First-principles data

r2SCAN gives LaGa2Al (C2/m) a bare Drude plasma energy of 2.67 eV, a minimum Drude plasma frequency over polarization directions of 2.24 eV, a lowest plasmon frequency of 13.58 eV, a solar absorptance of an opaque sample of 43 %, a fraction of daylight transmitted by a 10-nm-thick film of 18 % and an energy width ΔE of the hyperbolic window of 0.00 eV.

r2SCAN gives InGa6Sn (Amm2) a bare Drude plasma energy of 8.78 eV, a minimum Drude plasma frequency over polarization directions of 8.57 eV, a lowest plasmon frequency of 13.28 eV, a plasmonic quality factor −ε1/ε2 at 633 nm of 1.4, a solar absorptance of an opaque sample of 13 % and a fraction of daylight transmitted by a 10-nm-thick film of 10 %.